Within G0W0 from r2SCAN, Hf3Sr2O8 (C2/m, monoclinic) is found to have a calculated difference between the direct and fundamental G0W0 band gaps without excitonic effects of 0.22 eV.
Within G0W0 from r2SCAN, Al4B6O15 (R3, rhombohedral) is found to have a calculated difference between the direct and fundamental G0W0 band gaps without excitonic effects of 0.23 eV.
Within G0W0 from r2SCAN, C14H12O3N4 (P21, monoclinic) is found to have a calculated difference between the direct and fundamental G0W0 band gaps without excitonic effects of 0.14 eV.
Within G0W0 from r2SCAN, double perovskite SnMgLa2O6 is found to have a calculated difference between the direct and fundamental G0W0 band gaps without excitonic effects of 0.25 eV.
Within G0W0 from r2SCAN, TiSc2O5 (Cmc21, orthorhombic) is found to have a calculated difference between the direct and fundamental G0W0 band gaps without excitonic effects of 0.04 eV.
Within G0W0 from r2SCAN, SnAl4O8 (C2/m, monoclinic) is found to have a calculated difference between the direct and fundamental G0W0 band gaps without excitonic effects of 0.08 eV.
Within G0W0 from r2SCAN, Al5La3O12 (Ia-3d, cubic) is found to have a calculated difference between the direct and fundamental G0W0 band gaps without excitonic effects of 0.00 eV.
Within G0W0 from r2SCAN, ZrS3 (zirconium trisulfide) (P21/m, monoclinic) is found to have a calculated difference between the direct and fundamental G0W0 band gaps without excitonic effects of 0.08 eV.